O diffusion along the coincidence interface of Rh(111) with N-terminated wurtzite AlN(000-1), matched at 4:3 surface cells, rotated by 30°, AlN strained by -0.1% and -0.1%; DFT (r2SCAN) (remark: this method missed its lab check; an idealized interface; metastable, as the host can rebuild around the defect); interstitial O migration energy along [-101] 1.00 eV; interstitial O migration energy along [1-21] 1.00 eV
O diffusion along the coincidence interface of Cu(111) with C-terminated 3C-SiC(-1-1-1), matched at 13:9 surface cells, rotated by 13.9°, SiC strained by -1.4% and -1.4%; RPBE (remark: the same calculation in r2SCAN missed its lab check; an idealized interface); interstitial O migration energy along [-101] 1.14 eV; interstitial O migration energy along [1-21] 1.14 eV
intergranular diffusion of O along the Σ9 (221)[1-10] symmetric tilt boundary in fcc Ag; DFT (r2SCAN) (remark: this method missed its lab check); interstitial O migration energy along [1-10] 0.17 eV; interstitial O migration energy along [11-4] 0.90 eV